Simulation summary

Task: estimate the HSE06 result for Ag4Bi (space group C2/m).
Answer: Debye temperature from elastic wave velocities 147.7 K